Computed values

Calculations on Pd3CuF9 [Cc, No. 9] with r²SCAN+U yield an atomic volume of 15 Å³/atom.

Calculations on CsBS3O11 [P2_1/c, No. 14] with DFT-r2SCAN yield an E_above_hull of 0.0 meV/atom, an atomisation energy per atom of 4.59 eV atom⁻¹ and a volumetric mass density of 2.80 g cm⁻³.

Calculations on the 193Ir Mössbauer spectrum of AgIrBa2C [P4/mmm, No. 123] with DFT-r2SCAN yield an Ir isomer shift δ (vs. Ir metal) of 1.86 mm/s.

With DFT-r2SCAN, we obtain for Ga2Ir3Nb [P4/mmm, No. 123] an unsigned quadrupole coupling constant (QCC) of Ga of 5.28 MHz and a highest NQR transition frequency for Ga of 2.64 MHz.